[r2SCAN] Ba3Pt2In (space group P21/c): PDOS(E_F) of barium 5d orbitals per eV per atom of Ba = 0.50, PDOS(E_F) of platinum 5d orbitals per eV per atom of Pt = 0.15, PDOS(E_F) of indium 5s orbitals per eV per atom of In = 0.022, PDOS(E_F) of indium 5p orbitals per eV per atom of In = 1.00
[r2SCAN] VCu5Zn4 (space group P4/mmm): PDOS(E_F) of vanadium 3d orbitals per eV per atom of V = 0.87, PDOS(E_F) of copper 3d orbitals per eV per atom of Cu = 0.070, PDOS(E_F) of zinc 3d orbitals per eV per atom of Zn = 0.005
[r2SCAN] CaLaMg17 (space group R3m): PDOS(E_F) of calcium 3d orbitals per eV per atom of Ca = 0.85, PDOS(E_F) of lanthanum 5d orbitals per eV per atom of La = 1.31, PDOS(E_F) of lanthanum 4f orbitals per eV per atom of La = 0.11
[r2SCAN] In2Ca8Ge (space group C2/m): PDOS(E_F) of calcium 3d orbitals per eV per atom of Ca = 0.34, PDOS(E_F) of indium 5s orbitals per eV per atom of In = 0.014, PDOS(E_F) of indium 5p orbitals per eV per atom of In = 0.16, PDOS(E_F) of germanium 4s orbitals per eV per atom of Ge = 0.018, PDOS(E_F) of germanium 4p orbitals per eV per atom of Ge = 0.14
[r2SCAN] Al5IrPa (space group P4/mmm): PDOS(E_F) of protactinium 6d orbitals per eV per atom of Pa = 0.33, PDOS(E_F) of protactinium 5f orbitals per eV per atom of Pa = 2.40, PDOS(E_F) of iridium 5d orbitals per eV per atom of Ir = 0.19, PDOS(E_F) of aluminum 3p orbitals per eV per atom of Al = 0.26
[r2SCAN] Al7Mg12Ca2 (space group P-3): PDOS(E_F) of calcium 3d orbitals per eV per atom of Ca = 0.41, PDOS(E_F) of aluminum 3p orbitals per eV per atom of Al = 0.49
[r2SCAN] Sc4CuAu2Zn (space group R-3m): PDOS(E_F) of scandium 3d orbitals per eV per atom of Sc = 0.76, PDOS(E_F) of copper 3d orbitals per eV per atom of Cu = 0.088, PDOS(E_F) of gold 5d orbitals per eV per atom of Au = 0.094, PDOS(E_F) of zinc 3d orbitals per eV per atom of Zn = 0.011
[r2SCAN] Sn5Ni3Ca2 (space group Ibam): PDOS(E_F) of calcium 3d orbitals per eV per atom of Ca = 0.29, PDOS(E_F) of nickel 3d orbitals per eV per atom of Ni = 0.37, PDOS(E_F) of tin 5s orbitals per eV per atom of Sn = 0.056, PDOS(E_F) of tin 5p orbitals per eV per atom of Sn = 0.30
[r²SCAN+rVV10] Tl2AgAuTe2 (space group P-6m2): PDOS(E_F) of thallium 6s orbitals per eV per atom of Tl = 0.001, PDOS(E_F) of thallium 6p orbitals per eV per atom of Tl = 0.00, PDOS(E_F) of silver 4d orbitals per eV per atom of Ag = 0.00, PDOS(E_F) of gold 5d orbitals per eV per atom of Au = 0.017, PDOS(E_F) of tellurium 5s orbitals per eV per atom of Te = 0.00, PDOS(E_F) of tellurium 5p orbitals per eV per atom of Te = 0.024
[r²SCAN+rVV10] ZrAgSr2Se5 (space group Cmc21): PDOS(E_F) of silver 4d orbitals per eV per atom of Ag = 0.39, PDOS(E_F) of strontium 4d orbitals per eV per atom of Sr = 0.053, PDOS(E_F) of zirconium 4d orbitals per eV per atom of Zr = 0.19, PDOS(E_F) of selenium 4p orbitals per eV per atom of Se = 0.53
[r2SCAN] PdSr (space group Cmcm): PDOS(E_F) of strontium 4d orbitals per eV per atom of Sr = 0.23, PDOS(E_F) of palladium 4d orbitals per eV per atom of Pd = 0.086
[r2SCAN] La10MgGa9O30 (space group P-1): PDOS(E_F) of lanthanum 5d orbitals per eV per atom of La = 0.032, PDOS(E_F) of lanthanum 4f orbitals per eV per atom of La = 0.013, PDOS(E_F) of gallium 4s orbitals per eV per atom of Ga = 0.001, PDOS(E_F) of gallium 4p orbitals per eV per atom of Ga = 0.004, PDOS(E_F) of oxygen 2p orbitals per eV per atom of O = 0.55
[r2SCAN] CuTiSi (space group Pnma): PDOS(E_F) of titanium 3d orbitals per eV per atom of Ti = 1.28, PDOS(E_F) of copper 3d orbitals per eV per atom of Cu = 0.13, PDOS(E_F) of silicon 3p orbitals per eV per atom of Si = 0.11
[r2SCAN] In2Ba3Si2 (space group Immm): PDOS(E_F) of barium 5d orbitals per eV per atom of Ba = 0.52, PDOS(E_F) of indium 5s orbitals per eV per atom of In = 0.036, PDOS(E_F) of indium 5p orbitals per eV per atom of In = 0.27, PDOS(E_F) of silicon 3p orbitals per eV per atom of Si = 0.19
[r2SCAN] AuAg4Pd7 (space group P-1): PDOS(E_F) of palladium 4d orbitals per eV per atom of Pd = 0.92, PDOS(E_F) of silver 4d orbitals per eV per atom of Ag = 0.059, PDOS(E_F) of gold 5d orbitals per eV per atom of Au = 0.22
[r2SCAN] ZnPt2Ni8 (space group C2/m): PDOS(E_F) of nickel 3d orbitals per eV per atom of Ni = 1.00, PDOS(E_F) of platinum 5d orbitals per eV per atom of Pt = 0.54, PDOS(E_F) of zinc 3d orbitals per eV per atom of Zn = 0.014